amorphous SiO$_2$ with 4.1 F/nm², ligand transfer F* + BCl3 → Cl* + BFCl2, which hands Cl to a top Si atom (originally bonded to 3 O and 1 F), 1.45 nm² cell; ωB97M-V//r2SCAN+rVV10 (remark: not checked against measurements; one patch of a glass that a learned potential made); adsorption energy before reaction (negative if bound) -0.49 eV; reaction energy from the separated reactants to the separated products -0.07 eV; reaction energy with products still adsorbed, relative to the separated reactants -0.27 eV; product desorption energy 0.20 eV
Si(111), with one H on each top Si atom, etch step (*Si)GeH2F + HCl(g) → *SiH + GeH2ClF(g) (HCl breaking the last Ge-Si back bond), 1.15 nm² cell; r2SCAN+rVV10 (remark: not checked against measurements); reactant adsorption energy (negative if bound) -0.32 eV; reaction energy from separated reactants to separated products -0.28 eV; relative energy of the adsorbed product state (separated reactants = 0) -0.46 eV; desorption energy of the gas-phase product 0.18 eV